First-principles data

When GeP3SbSiZn2 [P1, No. 1] is calculated with r2SCAN+rVV10, the hole mass (harmonic mean over directions) is 0.215 m_e.
When the point defect Al_Ga in Ga2Pd9Ta [P4/mmm, No. 123] (1/8 substitution) is calculated with r2SCAN+rVV10, the density of states within about 0.4 eV of the Fermi level is 0.425 states/eV per atom.
We ran PBEsol+DMFT on BaNi3P2 [C2/m, No. 12] and found that its largest lasting moment of a d shell in the paramagnet is 0.091 μB, its largest instantaneous moment of a d shell is 1.005 μB and its mass enhancement of the quasiparticles is 1.298.
When Mo2Zn [P-3m1, No. 164] is calculated with PET-MAD-S 1.6 (machine-learned potential) (remark: without LO-TO splitting), the highest zone-center phonon frequency is 234 cm⁻¹.
When a (001) film of Ti4CSb2 (about 14 Å thick (on the ordered crystal's own axes)) is calculated with hybrid DFT (HSE06), the calculated band gap is 0.0 eV.
When the point defect Ge_B in B2Ga2O7Sr [R32, No. 155] (1/8 substitution) is calculated with r2SCAN+rVV10 (remark: doubtful), the calculated widest gap near the Fermi level is 1.807 eV.
We ran PBEsol+DMFT on the neutral point defect Nb_Cr in CCrNNb [R3m, No. 160] (28 atoms per supercell) and found that its largest lasting moment of a d shell in the paramagnet is 1.406 μB and its largest instantaneous moment of a d shell is 2.288 μB.
We ran HSE06+D3 on a sheet of TaS2H [R3m] (2 layers) and found that its ionization potential is 6.9 eV.
When the neutral point defect V_As (site 3 of 3) in As3GaIn4P2 [P1, No. 1] (30-atom cell, chemical potentials of the pure elements) is calculated with DFT-PBEsol, the formation energy is 2.4 eV.
When AuCuPd7 [Cm, No. 8] is calculated with DFT (r2SCAN), the volume is 15 Å³ per atom.
When the neutral point defect V_Ga in GaPPt5 [P4/mmm, No. 123] (28-atom cell, chemical potentials of the pure elements) is calculated with DFT (r2SCAN), the formation energy is 2.4 eV.
We ran MEAM (force field) on MnFeCo2 [P4/mmm] and found that its bulk modulus is 198 GPa.
We ran DD-PBE0 on Al3InN4 [Pm, No. 6] and found that its calculated widest gap near the Fermi level is 3.843 eV and its calculated gap between filled and empty levels is 3.843 eV.
When DyInPd2 (110) [Fm-3m, No. 225] (t_film = 4.7 Å) is calculated with DFT-PBEsol, the spin polarisation near the Fermi level is -83.18 % and the largest spin moment on one atom is 4.510 μB.
We ran PET-OMAD-S (machine-learned potential) on the neutral point defect V_S (next to 1 Mo and 2 W) in Mo3S2Se6W [Pm, No. 6] (24-atom cell, chemical potentials of the pure elements) (remark: doubtful: it includes the strain energy of another functional's geometry) and found that its formation energy is 3.6 eV.
We ran DFT-PBEsol on the point defect Ta_Nb (next to 6 Mo, 6 Nb and 2 W) in Mo5Nb5W2 [C2/m, No. 12] (1/15 substitution) and found that its density of states within about 0.4 eV of the Fermi level is 0.597 states/eV per atom.
When LaPdSi [Fdd2, No. 43] is calculated with PBEsol+DMFT, the largest lasting moment of a d shell in the paramagnet is 0.000 μB, the largest instantaneous moment of a d shell is 0.755 μB and the mass enhancement of the quasiparticles is 1.007.
We ran hybrid DFT (HSE06) on PbS2SeSn2 [Cmc21, No. 36] and found that its calculated band gap is 0.5 eV.
We ran hybrid DFT (HSE06) on CoFeGaSi [F-43m, No. 216] and found that its calculated band gap is 0.0 eV.
When the (11-20) surface of Cd3ZnS2Te2 [P3m1] (10.7 Å film) is calculated with N12-SX, the calculated smallest direct gap is 2.190 eV.
When Zr substituting for Ti in Ti2MoSb [P4/mmm] (1 in 16) is calculated with SevenNet-l3i5 (machine-learned potential), the substitution energy is 0.3 eV.
When NiPtZn3 [C2/c, No. 15] is calculated with DFT (r2SCAN), the formation energy is -0.4 eV per atom.
When the neutral point defect V_F in a sheet of Br2FY (36 atoms per supercell) is calculated with r2SCAN+rVV10, the net spin moment of the cell is 1 μB and the largest spin moment on one atom is 0.076 μB.
We ran PBEsol+D3(BJ) on the neutral point defect V_H (site 3 of 3) in H3ILiN [P21, No. 4] (24 atoms per supercell) and found that its net spin moment of the cell is 1 μB.